Simulation summary

When the reaction CCTBA → Co2(CO)5(C6H10)* + CO (CCTBA = dicobalt hexacarbonyl tert-butylacetylene) at a full inhibitor layer of (dimethylamino)trimethylsilane (bound by SiMe3(NMe2) + H* → SiC3H9* + C2H7N; 2.8 per nm²) on amorphous SiO2 with 4.1 OH per nm² (1.45 nm² cell, gas at 10 Pa) is calculated with transition-state theory on r2SCAN+rVV10 (remark: not checked against measurements; from a constrained structure, not a true saddle; one patch of a glass that a learned potential made; the final products' energy is unknown; the slab has a lower form; with estimated vibrations), the log10 of the net rate per site in s⁻¹, ignoring competing reactions (150 °C) is -45.8, the log10 of the net rate per site in s⁻¹, ignoring competing reactions (250 °C) is -37.2 and the log10 of the net rate per site in s⁻¹, ignoring competing reactions (350 °C) is -31.3.
When the reaction Mo(CO)6 → Mo(CO)5* + CO* at a full inhibitor layer of bis(dimethylamino)dimethylsilane (bound by SiMe2(NMe2)2 → SiC4H12N* + C2H6N*; 1.1 per nm²), less one molecule per cell, on pristine (100) surface of TiN (in-plane cell area 1.78 nm², pressure of the gas 10 Pa) is calculated with transition-state theory on rev-vdW-DF2//r2SCAN+rVV10 (remark: not checked against measurements; from a constrained structure, not a true saddle; its electronic state is in doubt; the product can fall back, so it assumes a further step that takes 1 s; with estimated vibrations), the log10 of the net rate per site in s⁻¹, ignoring competing reactions (150 °C) is 4.2, the log10 of the net rate per site in s⁻¹, ignoring competing reactions (250 °C) is 1.8 and the log10 of the net rate per site in s⁻¹, ignoring competing reactions (350 °C) is -1.0.
When the reaction MoOF4 → MoF4* + O* at a full inhibitor layer of bis(dimethylamino)dimethylsilane (bound by SiMe2(NMe2)2 → SiC4H12N* + C2H6N*; 1.3 per nm²) on clean W(110) (in-plane cell area 1.48 nm², pressure of the gas 10 Pa) is calculated with transition-state theory on rev-vdW-DF2//r2SCAN+rVV10 (remark: not checked against measurements; from a constrained structure, not a true saddle; the top may be a constrained point on the way into the layer; with estimated vibrations), the log10 of the reverse rate constant in s⁻¹ (400 °C) is 1.6.
We ran transition-state theory on r2SCAN+rVV10 (no better than guessing on published processes) on the initial uptake of MoO2Cl2 with no inhibitor on Si0.5Ge0.5(100), with OH on each dimer's Si and H on its Ge, on alternate sides of the row versus amorphous HfO2 with 6.7 OH per nm² (precursor partial pressure 10 Pa) (remark: this method missed its lab check on sticking probabilities; first steps on ideal surfaces, not a film's selectivity; one patch of a glass that a learned potential made; this approach missed its lab check on selectivity; uptake on hydroxylated SiGe may be too low) and found that its log10 of the uptake rate on hydroxylated SiGe over that on HfO2 (250 °C) is -2.3, its log10 of the uptake rate on hydroxylated SiGe over that on HfO2 (400 °C) is -2.8 and its log10 of the uptake rate on hydroxylated SiGe over that on HfO2 (550 °C) is -3.1.
We ran transition-state theory on r2SCAN+rVV10 on the reaction Hf(NMe2)4 → C8H23HfN4* + H* (by C-H scission; Hf(NMe2)4 = tetrakis(dimethylamido)hafnium) at a full inhibitor layer of aniline (bound by aniline → C6H6N* + ½ H2; 3.9 per nm²) on clean Cu(100) (in-plane cell area 1.01 nm², pressure of the gas 10 Pa) (remark: not checked against measurements; with estimated vibrations) and found that its Arrhenius activation energy of the reaction from the adsorbed state (250 °C) is 1.83 eV, its log10 of the prefactor of the reaction from the adsorbed state in s⁻¹ (250 °C) is 9.9, its log10 of the rate constant of the reaction from the adsorbed state in s⁻¹ (250 °C) is -7.7, its log10 of the reverse rate constant in s⁻¹ (250 °C) is 4.8 and its log10 of the reaction probability per collision (250 °C) is -20.2.
We ran transition-state theory on HSE06-D3(BJ)//r2SCAN+rVV10 on the reaction [C6H5N]H* + ZnEt2 → [C6H5N]ZnEt* + C2H6 (ZnEt2 = diethylzinc) at a full inhibitor layer of aniline (bound by aniline + OH* → C6H6N* + H2O; 4.2 per nm²) on a-HfO2 slab with 6.7 surface OH per nm² (in-plane cell area 1.19 nm², pressure of the gas 10 Pa) (remark: not checked against measurements; one patch of a glass that a learned potential made; with estimated vibrations) and found that its log10 of the rate constant of the reaction from the adsorbed state in s⁻¹ (250 °C) is -5.8.
We ran transition-state theory on optB88-vdW//r2SCAN+rVV10 on the reaction NH2* + APTES → C9H22NO3Si* + NH3 (APTES = (3-aminopropyl)triethoxysilane) on a-Si3N4 with 4.3 NH2/nm² and 4.3 NH/nm² (in-plane cell area 1.16 nm², pressure of the gas 10 Pa) (remark: r2SCAN+rVV10 missed its lab check on sticking probabilities; a higher saddle may lie on the way; crowded by its periodic images; its edge-sharing tetrahedra may be unusually reactive; one patch of a glass that a learned potential made; the slab has a lower form) and found that its log10 of the rate constant of the reaction from the adsorbed state in s⁻¹ (250 °C) is -2.9.
When the reaction RuO4 → RuO4* (between the inhibitors) at a full inhibitor layer of 1-octanethiol (bound by OctSH → C8H17S* + ½ H2; 5.7 per nm²) on bare Ru(0001) (1.57 nm² cell, gas at 10 Pa) is calculated with transition-state theory on rev-vdW-DF2//r2SCAN+rVV10 (remark: not checked against measurements; from a constrained structure, not a true saddle; the adsorbed precursor is ionized, so this holds only at about one per cell; the inhibitors move aside, over an unknown barrier; the top may be a constrained point on the way into the layer; with estimated vibrations), the log10 of the rate constant of the reaction from the adsorbed state in s⁻¹ (250 °C) is 2.3.
When the reaction [C4H9S]* + MoO2Cl2 → Cl* + [C4H9S]MoO2Cl at a full inhibitor layer of butanethiol (bound by BuSH + OH* → C4H9S* + H2O; 5.7 per nm²), less one molecule per cell, on OH-terminated wz-CoO(0001), 5.7 bridge-bonded OH per nm², a model for cobalt's native oxide (1.40 nm² of surface per supercell) is calculated with r2SCAN+rVV10 (remark: not checked against measurements; its electronic state is in doubt; other bonds change too), the reaction energy (from the separated reactants to the adsorbed products) is -0.75 eV.
We ran transition-state theory on ωB97M-V//r2SCAN+rVV10 on (cyclopentadienyl)indium adsorbed on a full inhibitor layer of (dimethylamino)trimethylsilane (bound by SiMe3(NMe2) + H* → SiC3H9* + C2H7N; 2.7 per nm²) on a-Al2O3 slab with 7.2 surface OH per nm² (1.11 nm² of surface per supercell) (remark: not checked against measurements; one patch of a glass that a learned potential made; the slab has a lower form; with estimated vibrations) and found that its Arrhenius activation energy of molecular desorption (250 °C) is 0.63 eV, its log10 of the rate constant of molecular desorption in s⁻¹ (150 °C) is 8.6, its log10 of the rate constant of molecular desorption in s⁻¹ (250 °C) is 10.1 and its log10 of the rate constant of molecular desorption in s⁻¹ (350 °C) is 11.0.